Calculated properties

Formula; Theory; Remark; E_form using CH4, SiH4, HF and H2 gases as references [eV]
SiFCH3 adsorbed on the (111) facet of CoSi2 with Si as the terminating layer; rev-vdW-DF2; this method missed its lab check; -1.79